- hexagonal GaRuMg2 in No. 194, point defect Co_Ru, 1 out of 8: HSE06 substitutional energy 1.33 eV